Computed values

Formula & Symmetry & System & Theory & Remark & Surface energy σ [J/m^2] \\
\hline
InGeI3(110) & No. 63 & 4.1 Å film & r2SCAN & doubtful: the cell's symmetry or starting geometry may have kept it from a lower structure & 0.24 \\